DFT results

| formula | symmetry | theory | result |
|---|---|---|---|
| PuBr3F | P1 | r2SCAN+rVV10 | magnetisation 0.30 T |
| orthorhombic Ba2NpS4 | Pbam, #55 | r2SCAN+rVV10 | magnetisation 0.17 T |
| cubic K4MnU3S12 | Im-3m, #229 | r2SCAN+rVV10 | magnetisation 0.11 T |
| Ni2PdNpO8 | Cmmm | r2SCAN+U | magnetisation 0.44 T; spin polarisation at Fermi level 96 % |